{"compound": "HfAs", "space_group": "P63/mmc", "method": "r2SCAN+rVV10", "density [g/cm³]": 10.56, "energy above competing phases [meV/atom]": 41, "cohesive energy [eV/atom]": 6.05, "states at Fermi level [per eV per atom]": 0.46}
{"compound": "Au3Ta", "space_group": "No. 221", "method": "r2SCAN", "density [g/cm³]": 17.99, "energy above competing phases [meV/atom]": 369, "cohesive energy [eV/atom]": 4.26, "states at Fermi level [per eV per atom]": 0.96}
{"compound": "NTi3Zn", "space_group": "No. 63", "method": "r2SCAN", "density [g/cm³]": 5.48, "energy above competing phases [meV/atom]": -25, "cohesive energy [eV/atom]": 5.07, "states at Fermi level [per eV per atom]": 0.66}
{"compound": "IrSnTe", "space_group": "No. 14", "method": "r2SCAN", "density [g/cm³]": 10.69, "energy above competing phases [meV/atom]": 16, "cohesive energy [eV/atom]": 4.61}
{"compound": "Se5Te", "space_group": "No. 5", "method": "r2SCAN+rVV10", "density [g/cm³]": 5.18, "energy above competing phases [meV/atom]": 1, "cohesive energy [eV/atom]": 2.67}
{"compound": "2H-Se2W", "method": "r2SCAN+rVV10", "density [g/cm³]": 9.15, "energy above competing phases [meV/atom]": -614, "cohesive energy [eV/atom]": 5.21, "expt.": "density = 9 g/cm³ (hexagonal), cohesive energy = 5.13 eV per atom (heats of formation)"}
{"compound": "gamma-CuBr", "space_group": "F-43m", "method": "r2SCAN", "density [g/cm³]": 5.27, "energy above competing phases [meV/atom]": 48, "cohesive energy [eV/atom]": 2.94, "expt.": "density = 5.169 g/cm³ (zincblende, single crystal, 300 K, X-ray density), cohesive energy = 132.8 kcal/mol"}
{"compound": "CuInMg2Se4", "space_group": "No. 121", "method": "r2SCAN+rVV10", "density [g/cm³]": 4.49, "energy above competing phases [meV/atom]": 31, "cohesive energy [eV/atom]": 3.63}
{"compound": "CdOs2Sc2Zr", "space_group": "No. 123", "method": "r2SCAN", "density [g/cm³]": 10.01, "energy above competing phases [meV/atom]": 6, "cohesive energy [eV/atom]": 5.70, "states at Fermi level [per eV per atom]": 0.40}
{"compound": "Ni2Si2Zn", "space_group": "No. 164", "method": "r2SCAN", "density [g/cm³]": 6.37, "energy above competing phases [meV/atom]": 17, "cohesive energy [eV/atom]": 4.40, "states at Fermi level [per eV per atom]": 0.22}
{"compound": "SrCaYRuO6", "space_group": "P21", "method": "r2SCAN", "density [g/cm³]": 5.20, "energy above competing phases [meV/atom]": 17, "cohesive energy [eV/atom]": 5.86}
{"compound": "O5SrV2", "space_group": "No. 59", "method": "r2SCAN+U", "density [g/cm³]": 4.19, "energy above competing phases [meV/atom]": -1}
{"compound": "Sr4FeIrO8", "space_group": "Cmmm", "method": "r2SCAN", "density [g/cm³]": 6.25, "energy above competing phases [meV/atom]": 6, "cohesive energy [eV/atom]": 5.34}
{"compound": "Cu3Ga2Sc", "space_group": "No. 194", "method": "r2SCAN", "density [g/cm³]": 7.20, "energy above competing phases [meV/atom]": 35, "cohesive energy [eV/atom]": 3.88, "states at Fermi level [per eV per atom]": 0.30}
{"compound": "SrNiGe", "space_group": "Pnma", "method": "r2SCAN", "density [g/cm³]": 5.38, "energy above competing phases [meV/atom]": -32, "cohesive energy [eV/atom]": 3.99, "states at Fermi level [per eV per atom]": 0.54}
{"compound": "Li4P2Sr", "space_group": "No. 166", "method": "r2SCAN", "density [g/cm³]": 2.36, "energy above competing phases [meV/atom]": -13, "cohesive energy [eV/atom]": 3.09}